Calculated properties

Ba3In2O6 in I4/mmm | G0W0 from r²SCAN | complexity factor of the electrons by G0W0 1.1 | electron mass by G0W0, in the lightest direction 0.28 mₑ | electron mass by G0W0, in the heaviest direction 0.80 mₑ | assured complexity factor of the electrons by G0W0 1.1 | assured density-of-states mass of the electrons by G0W0 0.37 mₑ